First-principles data

Crystal	System	Functional	Shortest nonbonded Cl···Cl distance between adsorbate and surface [Å]	Largest change in Si-Cl bond length on adsorption [Å]	Largest change in Si-H bond length on adsorption [Å]
SiHCl3 on mono-Cl-terminated Si(100)-(2×1), both dimer atoms carrying one Cl each	associative (non-dissociative) adsorption at 0.85 nm⁻²	r²SCAN+rVV10	3.62	0.003	0.000
SiHCl3 on mono-Cl-terminated Ge(100)-(2×1), both dimer atoms carrying one Cl each	associative (non-dissociative) adsorption at 0.78 nm⁻²	r²SCAN+rVV10	3.70	0.003	-0.003